We ran WC+SOC on cubic MoC (F-43m, No. 216) and found that its N(E) within ~0.2 eV of E_F is 0.609 states/eV per atom and its average band velocity magnitude at E_F is 3.708 10⁵ m/s.
We ran LAK on orthorhombic V2H (C222, No. 21) (-2.4% isotropic strain within the (100) plane) and found that its N(E) within ~0.2 eV of E_F is 0.594 states/eV per atom and its average band velocity magnitude at E_F is 3.443 10⁵ m/s.
When L12 PdCu3 is calculated with RPBE, the N(E) within ~0.2 eV of E_F is 0.373 states/eV per atom and the average band velocity magnitude at E_F is 7.132 10⁵ m/s.
When orthorhombic La2CdSi (Amm2, No. 38) is calculated with WC (remark: doubtful: the average over energy may be far from the value at the Fermi level itself, and can even change the other way), the N(E) within ~0.2 eV of E_F is 1.060 states/eV per atom.
We ran PBE on trigonal ordered Ta0.5Nb0.5N (P3m1, No. 156) and found that its N(E) within ~0.2 eV of E_F is 0.254 states/eV per atom and its average band velocity magnitude at E_F is 3.254 10⁵ m/s.
We ran r2SCAN on Ni4N (Pm-3m) and found that its N(E) within ~0.2 eV of E_F is 1.280 states/eV per atom, its DOS spin polarization near E_F is -65.74 % and its largest local spin magnetic moment μ_spin is 0.763 μB.
We ran PBE on CdSnN2 (P3m1) (at 3 GPa) and found that its N(E) within ~0.2 eV of E_F is 0.178 states/eV per atom and its average band velocity magnitude at E_F is 1.778 10⁵ m/s.
We ran r2SCAN+rVV10 on orthorhombic NbTi2TaC4 (Pmmm, No. 47) (under an applied pressure of 16 GPa) and found that its N(E) within ~0.2 eV of E_F is 0.356 states/eV per atom.
When tetragonal PbAlAsSe (P4/mmm, No. 123) (fixed SnAlAsSe cell) is calculated with r2SCAN, the N(E) within ~0.2 eV of E_F is 0.202 states/eV per atom and the average band velocity magnitude at E_F is 10.92 10⁵ m/s.
We ran r2SCAN on orthorhombic ScTiN2 (Pmmn, No. 59) and found that its N(E) within ~0.2 eV of E_F is 0.294 states/eV per atom.
When orthorhombic AuSn8Sb (C222, No. 21) ((001) biaxial strain, ε_∥ = +2.25%, ε_⊥ = 0) is calculated with PBE, the N(E) within ~0.2 eV of E_F is 0.500 states/eV per atom, the ΔE vs. the undeformed cell is 8.602 meV/atom and the ⟨σ_∥⟩ (tension positive) is 2.029 GPa.
When hexagonal SrIn2 (P6_3/mmc, No. 194) (under uniaxial strain of +2% in the [1-100] direction, other dimensions fixed) is calculated with PW91, the N(E) within ~0.2 eV of E_F is 0.184 states/eV per atom.
We ran LDA on tetragonal AgCu2Ga (P4/mmm, No. 123) and found that its N(E) within ~0.2 eV of E_F is 0.267 states/eV per atom and its average band velocity magnitude at E_F is 10.55 10⁵ m/s.
We ran PBEsol on hexagonal CoCu (P-6m2, No. 187) and found that its N(E) within ~0.2 eV of E_F is 1.038 states/eV per atom, its average band velocity magnitude at E_F is 3.083 10⁵ m/s, its DOS spin polarization near E_F is -66.67 % and its largest local spin magnetic moment μ_spin is 1.651 μB.
When CoAgCu2Al6 (P3m1) (+4.5% shear strain between [1-100] and [11-20]) is calculated with WC, the N(E) within ~0.2 eV of E_F is 0.205 states/eV per atom.
When cubic HfB (Fm-3m, No. 225) (fixed HfC cell) is calculated with PBE, the N(E) within ~0.2 eV of E_F is 0.495 states/eV per atom and the average band velocity magnitude at E_F is 7.234 10⁵ m/s.
When tetragonal TiMoN2 (P4/mmm, No. 123) is calculated with RPBE, the N(E) within ~0.2 eV of E_F is 0.605 states/eV per atom and the average band velocity magnitude at E_F is 5.184 10⁵ m/s.
When rhombohedral Ag4Se3 (R-3m, No. 166) is calculated with RPBE, the N(E) within ~0.2 eV of E_F is 0.626 states/eV per atom.
When trigonal Ag2PdAl (P3m1, No. 156) (under an applied pressure of 2.5 GPa) is calculated with LAK, the N(E) within ~0.2 eV of E_F is 0.348 states/eV per atom.
We ran PBE on δ-NbNi3 and found that its N(E) within ~0.2 eV of E_F is 0.673 states/eV per atom.
When tetragonal LuNi2Si2 (I4/mmm, No. 139) is calculated with MS2, the N(E) within ~0.2 eV of E_F is 0.602 states/eV per atom.
We ran PBEsol on CaF2-type CoSi2 (-3% isotropic strain within the (001) plane) and found that its N(E) within ~0.2 eV of E_F is 0.344 states/eV per atom, its average band velocity magnitude at E_F is 7.241 10⁵ m/s, its ΔE vs. the undeformed cell is 16.43 meV/atom and its ⟨σ_∥⟩ (tension positive) is -6.716 GPa.
When trigonal HfTi2N3 (P-3m1, No. 164) is calculated with optB88-vdW, the N(E) within ~0.2 eV of E_F is 0.357 states/eV per atom.
We ran PBEsol on monoclinic TaTiN2 (Cm, No. 8) and found that its N(E) within ~0.2 eV of E_F is 0.611 states/eV per atom.
When Ba4Bi2PN (Amm2) is calculated with LDA+SOC (remark: doubtful), the N(E) within ~0.2 eV of E_F is 0.482 states/eV per atom.
When tetragonal CuGaBTe4 (I-4, No. 82) is calculated with PBEsol, the N(E) within ~0.2 eV of E_F is 0.389 states/eV per atom.
We ran PBE on monoclinic ordered TiSi0.25Ge0.75 (Cm, No. 8) and found that its N(E) within ~0.2 eV of E_F is 0.846 states/eV per atom.
When tetragonal PtCu2 (I4/mmm, No. 139) is calculated with PBE, the N(E) within ~0.2 eV of E_F is 0.385 states/eV per atom and the average band velocity magnitude at E_F is 7.698 10⁵ m/s.
We ran PBE on Cu2NiSn (Cmcm) (+0.5% biaxial strain in the (001) plane) and found that its N(E) within ~0.2 eV of E_F is 0.470 states/eV per atom, its ΔE vs. the undeformed cell is 0.317 meV/atom and its ⟨σ_∥⟩ (tension positive) is 0.902 GPa.
We ran PBEsol on rhombohedral NbBGe2 (R3m, No. 160) and found that its N(E) within ~0.2 eV of E_F is 0.326 states/eV per atom and its average band velocity magnitude at E_F is 6.590 10⁵ m/s.
We ran PBEsol on L12 HfAl3 and found that its N(E) within ~0.2 eV of E_F is 0.447 states/eV per atom, its G_Hill is 68.48 GPa, its Young's modulus (Voigt–Reuss–Hill average) is 170.4 GPa, its C11 is 186.7 GPa, its C12 is 73.04 GPa and its C44 is 77.59 GPa.
When hexagonal TiGe (P6_3/mmc, No. 194) is calculated with PBEsol, the N(E) within ~0.2 eV of E_F is 0.480 states/eV per atom and the average band velocity magnitude at E_F is 3.196 10⁵ m/s.